Crystal & Symmetry & Case & Functional & Calculated E$_g$^dir [eV] & expt. \\
\hline
AsGa$_4$In$_2$P$_5$ & Cm & -3.6% [100] uniaxial strain & PBEsol & 0.649 & - \\
β-CSi & - & biaxial ε$_∥$ = +1.5%, (110) plane & PBE+D3(BJ) & 4.575 & unstrained CSi (cubic, F-43m): smallest direct gap 6.0 eV (300 K) \\